r²SCAN gives GeSi8C (space group #160) (-4.5% [11-20] uniaxial strain) a lattice constant a of 3.728 Å, a cell length c of 46.11 Å, a volumetric mass density of 2.866 g/cm³, an average nearest-neighbor distance ⟨dNN⟩ of 2.191 Å, a smallest first-neighbour distance of carbon of 1.899 Å and a largest C–ligand distance in the first coordination shell of 1.899 Å. Experiment gives unstrained CrIr3 (α', ordered Cu3Au type, Pm-3m) a = 3.801 Å. r²SCAN gives CrIr3 (space group #221) (+1.5% [111] uniaxial strain) a lattice constant a of 3.819 Å, a volumetric mass density of 18.74 g/cm³, an average nearest-neighbor distance ⟨dNN⟩ of 2.685 Å, a smallest first-neighbour distance of iridium of 2.685 Å, a largest Ir–ligand distance in the first coordination shell of 2.716 Å and an avg. transverse strain εT of -0.232 %.